{"compound": "SrRh2B2N", "space_group": "I4/mmm", "system": "at 5 GPa", "method": "SevenNet-l3i5 (machine-learned potential)", "average volume per atom [Å3/atom]": 13}
{"compound": "Na2PbBr4", "space_group": "Cmmm", "method": "PBEsol", "CBM effective mass [m_0]": 0.53}
{"compound": "CaMg2La", "space_group": "Fm-3m", "method": "r2SCAN", "formation energy per atom [eV atom⁻¹]": -0.1}
{"compound": "Pb3SSeTe", "space_group": "C2/m", "method": "PET-OMat-S (machine-learned potential)", "incompressibility [GPa]": 44}
{"compound": "barium hexafluorostannate", "space_group": "R-3", "method": "LDA", "average volume per atom [Å3/atom]": 14}
{"compound": "Ba3V2O8", "space_group": "R-3m", "system": "+1.5% uniaxial strain along [1-100], other dimensions held", "method": "HSE06+BSE", "remark": "doubtful: the result may have an error that comes from the set-up or the analysis", "EX (lowest bright state) [eV]": 3.983}
{"compound": "Al2N4ScY", "space_group": "P4mm", "method": "LC-ωPBE", "calculated Eg [eV]": 6.1}
{"compound": "CuMo5", "space_group": "P4/mmm", "method": "r2SCAN", "c-axis resistivity–mean free path product [10⁻¹⁶ Ω m²]": 7.289}
{"compound": "MgZnO2", "space_group": "Cm", "method": "optB88-vdW", "average volume per atom [Å3/atom]": 12}
{"compound": "Ba2ORbSb", "space_group": "P4/mmm", "method": "LDA", "average volume per atom [Å3/atom]": 30}
{"compound": "AlBaGaS4", "space_group": "P4/nbm", "method": "r2SCAN", "CBM effective mass [m_0]": 0.40}
{"compound": "C4TiV3", "space_group": "Cmmm", "method": "PBEsol", "ρ [g/cm^3]": 5.746, "average nearest-neighbour interatomic distance [Å]": 2.065, "lattice constant a [Å]": 5.885, "b-axis length [Å]": 8.309, "unit-cell parameter c [Å]": 2.940, "mean V-site bond distance (CN = 6) [Å]": 2.071}